crystal, case, method, remark, "infrared intensity I⊥ (per cell, field perpendicular to the surface plane) [km/mol]"
"α-quartz SiO2(10-10), vicinal silanol density 7.6 nm⁻²", "band of the antisymmetric Si-O stretch of O bonded to two Si (one mode per cell) at the reacting site after the step O-H* + SiMe3(NMe2) → O-SiMe3* + HNMe2, 1.3 nm² cell", rev-vdW-DF2, not checked against measurements; the product may have lower forms, 180